a-Al2O3 functionalized with OH at 7.2 groups/nm², surface Al atom (bonded to 5 O, and to F of the adsorbate; 3.5 Å below the adsorbate-free surface's top heavy atom) beside intact adsorbed ClF3, coverage 0.90 per nm² / r2SCAN ΔSCF on r2SCAN+rVV10 geometries (remark: its lab check passed, but had no case like this; one small patch, and a learned potential made the glass; the surface is metastable, as it has a lower form; its calibration, in a metal, may not carry over; at best metastable, as a reacted form is lower) / core-level Al 2p3/2 binding energy (from the vacuum level of the adsorbate-free surface, calibrated to one measured line) 79.30 eV